Simulation summary

Within r²SCAN, the (110) As₁₆Ga₁₅Gd surface (No. 217) (remark: perhaps lowered by a distortion) is found to have a surface energy σ of 1.1 J m⁻².